PBE0-D3(BJ) gives gaseous MoO2(iPr-amd)2 (iPr-amd: N,N'-diisopropylacetamidinato) a permanent electric dipole moment of 4.62 D, an energy of the highest-lying occupied molecular orbital of -5.95 eV, a calculated H-L gap of 4.56 eV, a zero-point correction of 1304.1 kJ mol⁻¹, a S° at T = 298 K of 768 J/(mol K) and an ω of the strongest IR band (harmonic) of 1658 cm-1. scalar-relativistic r2SCAN gives the In + Sb system (two neutral atoms in free space) (lowest electronic state found, positive if the Sb end is positive) a μ(R = 1.4 Å) of -0.77 D, a μ(R = 1.5 Å) of -1.05 D, a μ(R = 1.6 Å) of -1.31 D, a μ(R = 1.8 Å) of -1.80 D, a μ(R = 2 Å) of -2.23 D and a μ(R = 2.2 Å) of -1.08 D. PBE0-D3(BJ) predicts that gaseous SbMe2(NEtMe) has a permanent electric dipole moment of 0.69 D, an energy of the highest-lying occupied molecular orbital of -5.93 eV, a calculated H-L gap of 5.65 eV, a zero-point correction of 478.7 kJ mol⁻¹, a S° at T = 298 K of 447 J/(mol K) and an ω of the strongest IR band (harmonic) of 2971 cm-1. PBE0-D3(BJ) gives gaseous InH3(NCMe) (NCMe: acetonitrile) a permanent electric dipole moment of 7.29 D, an energy of the highest-lying occupied molecular orbital of -7.11 eV, a calculated H-L gap of 6.37 eV, a zero-point correction of 168.7 kJ mol⁻¹, a S° at T = 298 K of 363 J/(mol K) and an ω of the strongest IR band (harmonic) of 1773 cm-1. PBE0-D3(BJ) predicts that gaseous SbH2(SMe) has a permanent electric dipole moment of 1.35 D, an energy of the highest-lying occupied molecular orbital of -6.81 eV, a calculated H-L gap of 5.71 eV, a zero-point correction of 138.0 kJ mol⁻¹, a S° at T = 298 K of 325 J/(mol K) and an ω of the strongest IR band (harmonic) of 1928 cm-1. PBE0-D3(BJ) predicts that gaseous WOF4(NH3) has a permanent electric dipole moment of 5.00 D, an energy of the highest-lying occupied molecular orbital of -10.16 eV, a calculated H-L gap of 7.06 eV, a zero-point correction of 135.4 kJ mol⁻¹, a S° at T = 298 K of 390 J/(mol K) and an ω of the strongest IR band (harmonic) of 675 cm-1. PBE0-D3(BJ) predicts that gaseous Rh(thd)(CO)2 (thd: 2,2,6,6-tetramethyl-3,5-heptanedionato) has a permanent electric dipole moment of 3.14 D, an energy of the highest-lying occupied molecular orbital of -6.80 eV, a calculated H-L gap of 5.41 eV, a zero-point correction of 789.2 kJ mol⁻¹, a S° at T = 298 K of 606 J/(mol K) and an ω of the strongest IR band (harmonic) of 2111 cm-1. scalar-relativistic r2SCAN gives an isolated pair of neutral Be and W atoms (lowest electronic state found, positive if the W end is positive) a μ(R = 0.45 Å) of 1.36 D, a μ(R = 0.5 Å) of 1.56 D, a μ(R = 0.6 Å) of 2.06 D, a μ(R = 0.7 Å) of 2.51 D, a μ(R = 0.8 Å) of 2.80 D and a μ(R = 0.9 Å) of 2.94 D. scalar-relativistic r2SCAN gives the O + As system (two neutral atoms in free space) (lowest electronic state found, positive if the As end is positive) a μ(R = 0.15 Å) of 1.23 D, a μ(R = 0.2 Å) of 0.72 D, a μ(R = 0.25 Å) of -3.90 D, a μ(R = 0.3 Å) of -1.28 D, a μ(R = 0.35 Å) of -0.05 D and a μ(R = 0.4 Å) of 0.93 D. ωB97X-D3(BJ) gives gaseous Rh(SiH3)2Cp a net dipole moment of 4.11 D. scalar-relativistic r2SCAN gives the Ru + W system (two neutral atoms in free space) (lowest electronic state found, positive if the W end is positive) a μ(R = 1.4 Å) of 0.00 D, a μ(R = 1.5 Å) of 0.36 D, a μ(R = 1.6 Å) of 0.76 D, a μ(R = 1.8 Å) of -0.95 D and a μ(R = 2 Å) of -0.55 D. PBE0-D3(BJ) predicts that gaseous MoF4 has a permanent electric dipole moment of 0.02 D, an energy of the highest-lying occupied molecular orbital of -7.46 eV, a calculated H-L gap of 4.89 eV, a zero-point correction of 19.9 kJ mol⁻¹, a S° at T = 298 K of 343 J/(mol K) and an ω of the strongest IR band (harmonic) of 685 cm-1. PBE0-D3(BJ) predicts that gaseous SiI3OCH(CH3)2 has a molecular dipole of 1.94 D, a highest occupied molecular orbital (HOMO) level of -7.50 eV, a calculated H-L gap of 5.59 eV, a vibrational zero-point energy of 268.6 kJ mol⁻¹ and a standard-state entropy at 298 K of 481 J/(mol K). PBE0-D3(BJ) gives gaseous TeH(iPr) a permanent electric dipole moment of 1.60 D, an energy of the highest-lying occupied molecular orbital of -6.04 eV, a calculated H-L gap of 5.30 eV, a zero-point correction of 262.7 kJ mol⁻¹, a S° at T = 298 K of 343 J/(mol K) and an ω of the strongest IR band (harmonic) of 2146 cm-1. ωB97X-D3(BJ) gives gaseous Ni(CH3N(CH2)CH2CH2N(CH3)CH3)Cl2 (remark: spin-contaminated) a net dipole moment of 8.56 D. scalar-relativistic r2SCAN gives the I + Au system (two neutral atoms in free space) (lowest electronic state found, positive if the Au end is positive) a μ(R = 0.4 Å) of -3.47 D, a μ(R = 0.45 Å) of -4.13 D, a μ(R = 0.5 Å) of -1.11 D, a μ(R = 0.6 Å) of -2.43 D, a μ(R = 0.7 Å) of -1.94 D and a μ(R = 0.8 Å) of -0.87 D. ωB97X-D3(BJ) predicts that gaseous Si(CH3)3(OSiH2OSiH2OCH3) has a net dipole moment of 1.14 D. PBE0-D3(BJ) predicts that gaseous Si(NMe2)3(OSiMe3) has a permanent electric dipole moment of 0.54 D, an energy of the highest-lying occupied molecular orbital of -5.89 eV, a calculated H-L gap of 5.59 eV, a zero-point correction of 959.5 kJ mol⁻¹, a S° at T = 298 K of 664 J/(mol K) and an ω of the strongest IR band (harmonic) of 1071 cm-1. PBE0-D3(BJ) predicts that gaseous InCl2(NHiPr) has a permanent electric dipole moment of 3.66 D, an energy of the highest-lying occupied molecular orbital of -7.29 eV, a calculated H-L gap of 5.32 eV, a zero-point correction of 294.7 kJ mol⁻¹, a S° at T = 298 K of 438 J/(mol K) and an ω of the strongest IR band (harmonic) of 373 cm-1. ωB97X-D3(BJ) gives gaseous WO(NH2NH)Cl3 a net dipole moment of 7.17 D. PBE0-D3(BJ) predicts that gaseous [Ga(OEt)]2 has a permanent electric dipole moment of 0.22 D, an energy of the highest-lying occupied molecular orbital of -5.77 eV, a calculated H-L gap of 4.95 eV, a zero-point correction of 368.5 kJ mol⁻¹, a S° at T = 298 K of 459 J/(mol K) and an ω of the strongest IR band (harmonic) of 468 cm-1. ωB97X-D3(BJ) predicts that gaseous Zr(SiHCl2)Cl3 has a net dipole moment of 2.03 D. ωB97X-D3(BJ) gives gaseous Al(C2H5)2(CH3O) a net dipole moment of 1.10 D. scalar-relativistic r2SCAN predicts that an isolated pair of neutral Ba and Hg atoms (lowest electronic state found, positive if the Hg end is positive) has a μ(R = 0.4 Å) of -1.54 D, a μ(R = 0.45 Å) of -2.43 D, a μ(R = 0.5 Å) of -2.69 D, a μ(R = 0.6 Å) of -2.47 D, a μ(R = 0.7 Å) of -1.02 D and a μ(R = 0.8 Å) of 2.16 D.